At the r²SCAN level, Au2 Mg3 Pt1 Y3 (space group P-62m) shows a field gradient's asymmetry (Y) of 0.08.
At the r²SCAN level, Ce3 In1 Pb2 Pt2 Rh1 (space group Amm2) shows a field gradient's asymmetry (Rh) of 0.66, a field gradient Vzz (Pt) of 42.6 ×10²¹ V/m², a field gradient's asymmetry (Pt) of 0.29, a field gradient Vzz (In) of -2.53 ×10²¹ V/m² and a field gradient's asymmetry (In) of 0.59.
According to r²SCAN, Fe3 Pt1 Ta2 (space group P63/mmc) has a field gradient's asymmetry (Ta) of 0.13.
According to r²SCAN, Au10 Mg1 (space group C2/m) has a field gradient's asymmetry (Mg) of 0.27.
According to r²SCAN, BaIr2Si9 (space group C2/c) has a field gradient's asymmetry (Ba) of 0.10.
At the r²SCAN level, CrPd2Pt (space group I-4m2) shows a field gradient's asymmetry (Cr) of 0.28, a field gradient Vzz (Pt) of 0.91 ×10²¹ V/m² and a field gradient's asymmetry (Pt) of 0.27.
According to r²SCAN, Co1 Ir2 (space group Immm) has a field gradient's asymmetry (Co) of 0.28, a field gradient Vzz (Ir) of -4.07 ×10²¹ V/m² and a field gradient's asymmetry (Ir) of 0.80.
At the r²SCAN level, Fe1 Pt8 Rh2 (space group C2/m) shows a field gradient's asymmetry (Fe) of 0.27 and a field gradient's asymmetry (Rh) of 0.02.